- CH3CH(CH3)OH* on hfac-precovered Ir(111) (1.9 hfac/nm²), 1.61 nm² cell, hfac: hexafluoroacetylacetonate: rev-vdW-DF2 d_min(O–Ir), adsorbate O to surface Ir 2.17 Å, r_max(C–C), adsorbate-internal bonds 1.52 Å, intra-adsorbate C–O bond length 1.49 Å